At the PW91 level, the tungsten ruthenium oxide WRuO4 (Cmmm, #65) shows a formation energy per atom of -1.62 eV per atom.
At the DFT (LDA) level, Si3Ge2Sn (P3m1) (remark: doubtful: it includes the strain energy of another functional's geometry) shows a formation energy per atom of 0.10 eV per atom.
At the DFT-PBE level, the bismuth yttrium lutetium oxide Bi3YLu2O9 (P31m, #157) shows a formation energy per atom of -2.34 eV per atom.
According to optB88-vdW, a sheet of TiSnSe4 (Pmn21) (1 layer) has a formation energy per atom of -0.65 eV per atom.
At the MACE-MPA-0 (machine-learned potential) level, ordered In0.75Al0.25Sb0.75P0.25 (Pmm2, #25) shows a formation energy per atom of -0.15 eV per atom.
According to SCAN, rh-In2O3 (remark: doubtful: it includes the strain energy of another functional's geometry) has a formation energy per atom of -1.85 eV per atom. When it is measured, the formation enthalpy is -925.92 kJ/mol (α, 298 K).
According to DFT-PBEsol, the aluminum niobium oxide AlNbO4 (Cmc21, #36) has a formation energy per atom of -2.69 eV per atom.
According to MACE-MPA-0 (machine-learned potential), Ba2PbZn3O6 (C2) has a formation energy per atom of -1.85 eV per atom.
At the DFT-PBE level, the tungsten aluminum nitride WAlN2 (Cm, #8) shows a formation energy per atom of -0.47 eV per atom.
At the DFT-r2SCAN level, In4SeS3 (Pm-3m) shows a formation energy per atom of -0.54 eV per atom.
According to DFT-PBEsol, B2Al2AsPSb2 (R3m) has a formation energy per atom of 0.00 eV per atom.
At the DFT-PBE level, a nanosheet of ordered PtTe0.5S1.5 shows a formation energy per atom of -0.35 eV per atom.
At the DFT-r2SCAN level, A-type O3Y2 (remark: doubtful: it includes the strain energy of another functional's geometry) shows a formation energy per atom of -3.84 eV per atom. Measurements on O3Y2 (Ia-3) find a formation enthalpy of -1906.7 kJ/mol.
According to AM05, the yttrium niobium oxide YNbO4 (P2/c, #13) has a formation energy per atom of -3.24 eV per atom.
According to optB88-vdW, Al2Sc3N5 (Immm) (remark: doubtful: it includes the strain energy of another functional's geometry) has a formation energy per atom of -1.89 eV per atom.
According to DFT-r2SCAN, BaCdFe2O6Sr2 (Cm, #8) (remark: doubtful: it includes the strain energy of another functional's geometry) has a formation energy per atom of -2.14 eV per atom.
At the DFT-PBEsol level, the tantalum niobium vanadium oxide Ta2NbVO10 (Pm, #6) (remark: doubtful: the cell isn't fully relaxed) shows a formation energy per atom of -2.62 eV per atom.
According to DFT (LDA), tetragonal InTe (I4/mcm, #140) (remark: doubtful: it includes the strain energy of another functional's geometry) has a formation energy per atom of -0.19 eV per atom. As measured, it has a formation enthalpy of -17.2 kcal/mol (298 K).
According to PET-MAD-S 1.6 (machine-learned potential), C4NNb4Ta (Amm2, #38) has a formation energy per atom of -0.58 eV per atom.
At the MACE-MPA-0 (machine-learned potential) level, hexagonal PdTe shows a formation energy per atom of -0.38 eV per atom. Measurements on it find a formation enthalpy of -37.7 kJ/mol (kotulskite, 298.15 K).
According to PBE+D3(BJ), SSeW (Pm, #6) has a formation energy per atom of -0.76 eV per atom.
At the rev-vdW-DF2 level, ordered Hf0.5Zr0.5Sn2S4Se2 (Cm, #8) (remark: doubtful: it includes the strain energy of another functional's geometry) shows a formation energy per atom of -0.76 eV per atom.
According to DFT-r2SCAN, the gallium hydride GaH3 (Fd-3m, #227) has a formation energy per atom of 0.25 eV per atom.
At the PET-OMAD-S (machine-learned potential) level, Ge2Pt6Si (P-6, #174) shows a formation energy per atom of -0.47 eV per atom.
At the DFT-PBE level, wurtzite CdS (P63mc) shows a formation energy per atom of -0.66 eV per atom. Experimentally, it has a formation enthalpy of -162 kJ/mol (α (hexagonal), 298 K).
At the PW91 level, the lanthanum yttrium scandium oxide LaY2ScO6 (R3, #146) (remark: doubtful: it includes the strain energy of another functional's geometry) shows a formation energy per atom of -3.60 eV per atom.
According to DFT-PBE, the calcium chromium molybdenum oxide Ca2CrMoO8 (I-4m2, #119) (remark: doubtful) has a formation energy per atom of -2.49 eV per atom.
At the PBE+SOC level, CN5Nb3Ta3 (P4mm, #99) (remark: doubtful: it includes the strain energy of another functional's geometry) shows a formation energy per atom of -0.90 eV per atom.
At the rev-vdW-DF2 level, rock-salt InP (Fm-3m, #225) (remark: doubtful: it includes the strain energy of another functional's geometry) shows a formation energy per atom of -0.01 eV per atom. When InP (F-43m) is measured, the formation enthalpy is -88.7 kJ/mol (298 K).
At the optB88-vdW level, CaAgZn intermetallic (C2/m, #12) (remark: doubtful: it includes the strain energy of another functional's geometry) shows a formation energy per atom of -0.37 eV per atom.
At the rev-vdW-DF2 level, WPt intermetallic (Pmma, #51) (remark: doubtful: it includes the strain energy of another functional's geometry) shows a formation energy per atom of -0.28 eV per atom.
At the optB88-vdW level, the hafnium rhenium silicide HfReSi (P-62m, #189) (remark: doubtful: it includes the strain energy of another functional's geometry) shows a formation energy per atom of -0.73 eV per atom.